With DFT-PBEsol, we obtain for monoclinic EuRbS2O8 [No. 15] an a of 13.55 Å, a lattice parameter b of 5.398 Å and a lattice constant c of 9.516 Å.
Calculations on monoclinic ordered In0.5Ga0.5S0.125Se0.875 [No. 8] with r²SCAN+D3(BJ) yield an a of 33.51 Å, a lattice parameter b of 3.867 Å and a lattice constant c of 6.714 Å.
With DFT-r2SCAN, we obtain for vanadium substituting for W in hexagonal WZnN2 [No. 186] (substitution level 1/8) an a of 2.921 Å, a lattice constant c of 11.41 Å, an average distance from the dopant site to its 6 nearest neighbors of 2.084 Å and a relative change in volume per atom of -0.800 %.
With DFT-r2SCAN, we obtain for Nb substituting for In in rhombohedral ZnGaInO4 [No. 160] (substitution level 1/4) an a of 3.320 Å, a lattice constant c of 25.74 Å, an average distance from the dopant site to its 6 nearest neighbors of 2.116 Å and a relative change in volume per atom of 0.486 %.
With DFT-HSE06, we obtain for Mn substituting for Ca in monoclinic Al2CaO4 [No. 11] (substitution level 1/4) an a of 5.534 Å, a lattice parameter b of 3.749 Å, a lattice constant c of 6.987 Å, an average distance from the dopant site to its 7 nearest neighbors of 2.382 Å and a relative change in volume per atom of -1.542 %.
Calculations on As substituting for Se in tetragonal ordered PbS0.8Se0.2 [No. 87] (substitution level 1/4) with DFT-r2SCAN yield an a of 9.478 Å, a lattice constant c of 6.010 Å, an average distance from the dopant site to its 6 nearest neighbors of 2.958 Å and a relative change in volume per atom of -0.991 %.
With r²SCAN+rVV10, we obtain for orthorhombic VMo3S4Te4 [No. 44] an a of 3.354 Å, a lattice parameter b of 26.73 Å and a lattice constant c of 5.778 Å.
With DFT-r2SCAN, we obtain for tetragonal RhNbBaAs2 [No. 119] an a of 4.099 Å, a lattice constant c of 13.59 Å, a ρ of 7.026 g cm⁻³, an average nearest-neighbor distance ⟨d_NN⟩ of 2.732 Å and a min. internuclear distance of 2.551 Å.
Calculations on Cl substituting for Se (site 2 of 4) in monoclinic Pb7Se4Te3 [No. 8] (substitution level 1/12) with DFT-PBEsol yield an a of 7.686 Å, a lattice parameter b of 4.413 Å, a lattice constant c of 25.39 Å, an average distance from the dopant site to its 6 nearest neighbors of 3.176 Å and a relative change in volume per atom of 0.426 %.
With DFT-r2SCAN, we obtain for tetragonal TiPbO3 [No. 99] an a of 3.868 Å and a lattice constant c of 4.357 Å. Experiment gives it a = 3.899, c = 4.153 Å (tetragonal perovskite).
Calculations on tetragonal LaSi2TaO8 [No. 82] with DFT-r2SCAN yield an a of 4.794 Å and a lattice constant c of 11.10 Å.
With DFT-r2SCAN, we obtain for K substituting for Rb in trigonal RhRb2F6 [No. 164] (substitution level 1/6) an a of 5.882 Å, a lattice constant c of 4.760 Å, an average distance from the dopant site to its 12 nearest neighbors of 2.943 Å and a relative change in volume per atom of -1.490 %.
With DFT-r2SCAN, we obtain for tetragonal NbTa2O6 [No. 136] an a of 4.945 Å, a lattice constant c of 8.693 Å, a ρ of 8.604 g cm⁻³, an average nearest-neighbor distance ⟨d_NN⟩ of 2.019 Å and a min. internuclear distance of 1.984 Å.
Calculations on C substituting for B in hexagonal ordered Sr0.5Ca0.5Pt4B [No. 191] (C doping level: 25%) with DFT-r2SCAN yield an a of 5.505 Å, a lattice constant c of 7.502 Å, an average distance from the dopant site to its 6 nearest neighbors of 2.150 Å and a relative change in volume per atom of -0.266 %.
Calculations on tetragonal PdCo5 [No. 123] with DFT-PBEsol yield an a of 2.538 Å, a lattice constant c of 10.39 Å, a ρ of 9.947 g cm⁻³, an average nearest-neighbor distance ⟨d_NN⟩ of 2.442 Å and a min. internuclear distance of 2.418 Å.
With DFT-r2SCAN, we obtain for Zr2Ir3PtSi4 [P-4m2] an a of 3.966 Å and a lattice constant c of 10.03 Å.
Calculations on Pt substituting for Ni in hcp Ni [P63/mmc] (1 in 36) with DFT-r2SCAN yield an a of 2.455 Å, a lattice constant c of 4.097 Å, an average distance from the dopant site to its 12 nearest neighbors of 2.520 Å and a relative change in volume per atom of 1.596 %.
With DFT-r2SCAN, we obtain for tetragonal Cu2HfSc3 [No. 123] an a of 3.218 Å and a lattice constant c of 11.03 Å.
With r²SCAN+D3(BJ), we obtain for Sb2AsS2 [C2/m] an a of 10.85 Å, a lattice parameter b of 3.944 Å, a lattice constant c of 12.50 Å, a ρ of 5.217 g cm⁻³, an average nearest-neighbor distance ⟨d_NN⟩ of 2.462 Å and a conventional unit-cell parameter β of 114.5 degrees. As measured, it has a density of 5.21 g/cm³ (paakkonenite).
With DFT-r2SCAN, we obtain for Se substituting for Sb (next to 4 Al) in orthorhombic ordered Ga0.25Al0.75Sb [No. 38] (substitution level 1/16) an a of 4.377 Å, a lattice parameter b of 8.685 Å, a lattice constant c of 12.26 Å, an average distance from the dopant site to its 4 nearest neighbors of 2.606 Å and a relative change in volume per atom of -0.895 %.
Calculations on Bi substituting for Ca in orthorhombic SnCa2O4 [No. 55] (substitution level 1/8) with DFT-r2SCAN yield an a of 5.799 Å, a lattice parameter b of 9.764 Å, a lattice constant c of 3.304 Å, an average distance from the dopant site to its 7 nearest neighbors of 2.474 Å and a relative change in volume per atom of 2.649 %.
Calculations on Ta2MnCo [P4/mmm] with DFT-r2SCAN yield an a of 4.327 Å and a lattice constant c of 3.055 Å.
Calculations on Li substituting for Mg in hexagonal GaMg2 [No. 194] (substitution level 1/36) with DFT-r2SCAN yield an a of 3.143 Å, a lattice constant c of 14.17 Å, an average distance from the dopant site to its 12 nearest neighbors of 3.049 Å and a relative change in volume per atom of -0.425 %.
With DFT-r2SCAN, we obtain for CaLa4Te5 [I4/m] an a of 10.23 Å and a lattice constant c of 6.472 Å.